Computed values

At the PBEsol level, Sb replacing Sn in Ag2La4HgSn [Pmmm] (substituted fraction x = 1/4) shows a DOS within ~0.4 eV of E_F of 0.946 states/eV per atom.